Simulation summary

DFT-PBEsol gives a (010)-oriented surface of monoclinic AuCu3Sn4 (C2/m) (10.5 Å thick film) an average DOS within approximately ±0.2 eV of the Fermi level of 0.352 states/eV per atom.

vdW-DF2 gives a neutral missing Si atom (site 3 of 3) in a sheet of Si3H (supercell of 32 atoms) (remark: doubtful) a net μ_spin per cell of 0.147 μ_B and a largest local magnetic moment (spin contribution) of 0.026 μ_B.

DFT-r2SCAN gives a P-on-Ge substitution in trigonal SnGe (P-3m1) (substituted fraction x = 1/18) an average DOS within approximately ±0.4 eV of the Fermi level of 0.223 states/eV per atom.

PET-MAD-S 1.6 (machine-learned potential) predicts that the (010) surface of HfNbN2 (C2/m) (7.7 Å film) has a surface energy per unit area of 2.81 J m-2.